Calculated properties

PET-OMAD-S (machine-learned potential) run on YRuGa (P-6m2, hexagonal) finished: atomic volume = 19 Å³ per atom
PBEsol run on CoAuNi (I4mm, tetragonal) finished: softest optical mode frequency at q = 0 (negative if unstable) = 113.7 1/cm
rev-vdW-DF2 run on GeSi5 (I-4m2), -0.8% uniaxial strain along [001] finished: atomic volume = 21 Å³ per atom
r2SCAN run on NiAuIn4 (P4/mmm) finished: Hill shear modulus = 32.50 GPa, isotropic Young's modulus in the Voigt–Reuss–Hill (VRH) scheme = 86.42 GPa, ω_max(Γ) of the simulation cell = 190.9 1/cm, Poisson's ratio from the Hill-averaged bulk and shear moduli = 0.330, polycrystalline longitudinal elastic wave velocity vl = 3.731 km s⁻¹, polycrystalline transverse sound velocity = 1.881 km s⁻¹
PET-OMat-S (machine-learned potential) run on GaAl2As3 (Imm2, orthorhombic) finished: atomic volume = 24 Å³ per atom
PET-MAD-S 1.6 (machine-learned potential) run on Cd3ZnS2Te2 (Pmm2, orthorhombic) finished: Hill shear modulus = 17.63 GPa, isotropic Young's modulus in the Voigt–Reuss–Hill (VRH) scheme = 47.27 GPa, Poisson's ratio from the Hill-averaged bulk and shear moduli = 0.341, polycrystalline longitudinal elastic wave velocity vl = 3.716 km s⁻¹, polycrystalline transverse sound velocity = 1.825 km s⁻¹, Debye temperature ΘD from the average sound velocity = 200.2 K
WC run on SrRh2Sn2 (I4/mmm, tetragonal) finished: density of states within about 0.2 eV of the Fermi energy = 0.427 states/eV per atom
LAK run on CaMnS2O8 (C2/m) finished: max. atomic spin moment ms = 4.600 μB
PBEsol run on Ta2CuAl5 (P4/mmm, tetragonal), cell parameters taken from Mo2CuAl5 finished: 300 K lattice-scattering resistivity in the basal plane = 72.01 μΩ-cm, ρc (phonon-limited, 300 K) = 41.69 μΩ-cm, electron-phonon coupling constant λ = 0.457, electron mean free path λ (300 K) = 3.206 nm
PBEsol run on ordered K0.4Li0.6I (C2/m, monoclinic) finished: heat of formation = -1.5 eV per atom
WC run on CaInGe (P3m1, trigonal) finished: density of states within about 0.2 eV of the Fermi energy = 0.376 states/eV per atom, Fermi velocity averaged over the Fermi surface = 6.117 10⁵ m/s
vdW-DF3-opt1 run on SrMgSe2 (R-3m, rhombohedral), +0.5% (0001) biaxial strain finished: strain energy per atom = 0.343 meV atom⁻¹, average in-plane normal stress (+ tensile, − compressive) = 0.491 GPa
PBEsol run on Hf2Ti2As (P-3m1, trigonal) (remark: doubtful: the average over energy may be far from the value at the Fermi level itself, and can even change the other way) finished: density of states within about 0.2 eV of the Fermi energy = 0.884 states/eV per atom
BEEF-vdW run on Ca4CoCuAg2N2 (I4/mmm) finished: atomic volume = 19 Å³ per atom
r2SCAN run on Ga2AlSb3 (C222) finished: heat of formation = -0.2 eV per atom
r2SCAN run on AlPOTe3 (P1) finished: CBM effective mass = 0.62 m₀
HSE06 run on Cd3Zn2S4Se (R3m, rhombohedral) finished: cell parameter a = 4.053 Å, c-axis lattice parameter = 50.30 Å, ρ = 4.702 g/cc, avg. NN distance rNN = 2.450 Å, shortest Zn–X distance (X in the first shell) = 2.340 Å, maximum first-shell bond length around zinc = 2.440 Å
r2SCANh run on 3R-silver indium oxide, uniaxial [11-20] strain of +2% finished: calculated band gap Eg = 1.4 eV [measured: unstrained AgInO2 (α, delafossite, R-3m): band gap 1.92 eV]
PBEsol run on Sr2Cu2NiO2Se2 (I4/mmm, tetragonal) finished: softest optical mode frequency at q = 0 (negative if unstable) = 72.49 1/cm
optB88-vdW run on LaSeCl (Pnma, orthorhombic) finished: heat of formation = -2.6 eV per atom
PET-OMat-S (machine-learned potential) run on La2RuPd (Amm2, orthorhombic) finished: Hill shear modulus = 17.38 GPa, isotropic Young's modulus in the Voigt–Reuss–Hill (VRH) scheme = 47.69 GPa, Poisson's ratio from the Hill-averaged bulk and shear moduli = 0.372, polycrystalline longitudinal elastic wave velocity vl = 3.223 km s⁻¹, polycrystalline transverse sound velocity = 1.456 km s⁻¹, Debye temperature ΘD from the average sound velocity = 168.1 K
HSE06+D3 run on rhombohedral molybdenum disulfide finished: calculated band gap Eg = 1.6 eV
BEEF-vdW run on CaAg2S4 (I41/a, tetragonal) finished: heat of formation = -0.5 eV per atom
r2SCANh run on magnesium gallate (Cmcm, orthorhombic), cell parameters taken from MgAl2O4 finished: calculated direct band gap = 5.793 eV